| formula | system | theory | remark | result |
|---|---|---|---|---|
| bare Ru(0001) surface | reaction [C5H7O2]* + HfCp2Me2 → Me* + [C5H7O2]Hf(C5H5)2Me* (HfCp2Me2 = bis(cyclopentadienyl)dimethylhafnium) at a full inhibitor layer of acetylacetone (enol) (bound by Hacac → C5H7O2* + ½ H2; 2.5 per nm²), 1.57 nm² cell | r2SCAN+rVV10 | other bonds change too | Bader charge of the reacting Ru atom at the transition state 0.11 e; Bader charge of the reacting O atom at the transition state -1.21 e; Bader charge of the reacting Hf atom at the transition state 2.18 e; Bader charge of the reacting C atom at the transition state -0.43 e |
| OH-terminated disordered RuO$_{2}$ layer on Ru(0001) at 3.8 OH/nm², modelling native ruthenium oxide | reaction RuCpEt(CO)2 → C9H9O2Ru* + H* (by C-H scission; RuCpEt(CO)2 = dicarbonyl(cyclopentadienyl)(ethyl)ruthenium), 1.57 nm² cell | r2SCAN+rVV10 | one patch of a glass that a learned potential made | Bader charge of the reacting Ru atom at the transition state 1.03 e; Bader charge of the reacting O atom at the transition state -0.89 e; Bader charge of the reacting C atom at the transition state -0.13 e; Bader charge of the reacting H atom at the transition state 0.35 e |